First-principles data

KNaSr₂Cl₆ (R3) ((101̄0) biaxial strain, ε = -2.4%) was studied in r²SCAN (remark: doubtful), where its hole effective mass m_h* harmonically averaged over directions equals 1.585 m₀.
HgZn₃S₄ (P3m1) (+2% biaxial strain parallel to (0001), zero out-of-plane strain) was studied in GLLB-SC, where its hole effective mass m_h* harmonically averaged over directions equals 0.501 m₀.
Within r²SCAN, MgTa2O6 (Cmmm) (remark: doubtful) is found to have a hole effective mass m_h* harmonically averaged over directions of 2.974 m₀.
SiBr3 (R-3) (on the lattice of SiI3) was studied in TASK (remark: doubtful), where its hole effective mass m_h* harmonically averaged over directions equals 3.134 m₀.
As₂O₃ (diarsenic trioxide) (P6₃mc) was studied in TM, where its hole effective mass m_h* harmonically averaged over directions equals 2.350 m₀.
CrMn₂Cl₆ (C2/m) was studied in r2SCAN+rVV10, where its hole effective mass m_h* harmonically averaged over directions equals 3.706 m₀ and its maximum local spin moment equals 4.527 Bohr magnetons.
AlB2N3 (P63/m) was studied in r2SCAN+SOC, where its hole effective mass m_h* harmonically averaged over directions equals 1.253 m₀.
C₄H₁₀Br₂CuN₁₀ (P1̄) (P = 2 GPa) was studied in r2SCAN+D3(BJ) (remark: doubtful), where its hole effective mass m_h* harmonically averaged over directions equals 2.699 m₀.
Within HLE17, Mg₂CdZnTe₄ (Cm) is found to have a hole effective mass m_h* harmonically averaged over directions of 0.554 m₀.
HfVO4 (C2/m) (+2.4% biaxial strain in the (001) plane, other dimensions held) was studied in r²SCAN (remark: doubtful), where its hole effective mass m_h* harmonically averaged over directions equals 3.779 m₀.
CaC₂ (calcium acetylide) (I4/mmm) ((001) biaxial strain, ε = +3%) was studied in optB88-vdW, where its hole effective mass m_h* harmonically averaged over directions equals 2.447 m₀, its elastic strain energy equals 10.60 meV per atom and its average of the two in-plane principal stresses (tension taken as positive) equals 3.307 GPa.
Within r²SCAN, MgSiO₃ (magnesium metasilicate) (P2₁/c) ((100) biaxial strain, ε = +2%) is found to have a hole effective mass m_h* harmonically averaged over directions of 5.800 m₀, an elastic strain energy of 4.537 meV per atom and an average of the two in-plane principal stresses (tension taken as positive) of 3.210 GPa.